First-principles data

Q: What does HSE give for Cd2Pb4Sn6Te10SeS (space group P1) (remark: doubtful: it includes the strain energy of another functional's geometry)?
A: The energy of mixing from CdPb2Sn3Te5Se and CdPb2Sn3Te5S in the Cm structure is 0.077 meV/atom.